First-principles data

## BN [F-43m], vanadium (V, which isn't a vacancy) on B's site
DFT (r2SCAN) results
V local moment for q = -1 (PAW sphere): 2.26 μ_B